Simulation summary

Cl at the bcc Mo Σ13 (431)[-111] symmetric tilt boundary (solute replacing Mo at 1.7 Å from the GB plane, coverage of 1 atom per 1.01 nm²) was studied in DFT (r2SCAN) (remark: this method missed its lab check), where its ΔE_seg (bulk Mo substitutional reference, negative = exothermic segregation) equals -1.57 eV. Within DFT (r2SCAN), Mg at the coincidence interface of Mo(001) with TiN(001) (substituting on the most compressed Mo site, one solute atom per 0.79 nm², matched at 8:9 surface cells, rotated by 45°, TiN strained by -0.7% and -0.7%) (remark: not checked against measurements; an idealized interface, with no sites tried inside the TiN) is found to have a ΔE_seg (bulk Mo substitutional reference, negative = exothermic segregation) of -0.01 eV.